Simulation summary

| formula | space group | case | theory | remark | surface energy γ [J/m²] | measured |
|---|---|---|---|---|---|---|
| tetragonal La₂AsSe | #123 | (001) face | r2SCAN+rVV10 | - | 0.8 | - |
| cubic Si₃₁P | #217 | (110) face | r2SCAN | - | 1.5 | - |
| BaGaSiH | P3m1 | (0001) surface | r2SCAN+rVV10 | may be polar | 0.9 | - |
| rhombohedral CuSr₂O₂Cl | #166 | (0001) face | r2SCAN+rVV10 | - | 0.7 | - |
| tetragonal In₃Zr | #139 | (101) face | r2SCAN+rVV10 | - | 1.3 | - |
| tetragonal SnLa₂Te | #123 | (110) face | r2SCAN+rVV10 | - | 0.7 | - |
| rhombohedral AuBa₂O₂I | #166 | (10-17) face | r2SCAN+rVV10 | - | 0.5 | - |
| cubic NbSi₃₁ | #217 | (310) face | r2SCAN | - | 1.4 | - |
| cubic GeSi₃₁ | #217 | (211) face | r2SCAN | - | 1.6 | - |
| cubic ZnAu₂Hf | #225 | (110) face | r2SCAN+rVV10 | - | 1.7 | - |
| cubic Zn₁₆S₁₅Cl | #217 | (100) face | r2SCAN | - | 0.6 | - |
| diamond cubic Si | Fd-3m | (111) surface | r2SCAN | - | 1.8 | surface energy 1.24 J/m² ((111) face, at low temperature) |